First-principles data

Q: What does r2SCAN+rVV10 give for the reaction PH2* + H* → PH* + H2(g) (elimination from an adsorbed fragment; the group's H leaves with the other site's H, and its P atom bonds to that site) at two bonded surface atoms (Ga-PH2 and As-H) on otherwise clean (110)-oriented GaAs surface (1.35 nm² simulation cell)?
A: The length of the newly formed P-As bond in the product is 2.38 Å.